Compound	Space group	System	Functional	Result
wurtzite AlN	P63mc	B on Al's site next to Y on Al's site, charge +1, spin 1/2, about Cs symmetry, nucleus: Al with 4 N at 1.87 to 1.94 Å, 1.94 Å from the atom with the most spin	PBEsol on HSE06 geometries	e²qQ/h of ²⁷Al 5.86 MHz; spin density integrated over the atom's Voronoi cell 0.002 electrons
α-Al2O3	R-3c	C on Al's site next to La on Al's site, charge +2, spin 1/2, about C1 symmetry, nucleus: Al with 5 O at 1.79 to 1.97 Å, 2.69 Å from the atom with the most spin	HSE06 hybrid DFT	e²qQ/h of ²⁷Al 6.84 MHz; quadrupole asymmetry parameter 0.78; spin density integrated over the atom's Voronoi cell -0.004 electrons; s-orbital spin population in the atom's PAW sphere -0.001 electrons; site-projected net spin of p character (PAW sphere) -0.002 electrons; d-orbital spin population in the atom's PAW sphere -0.001 electrons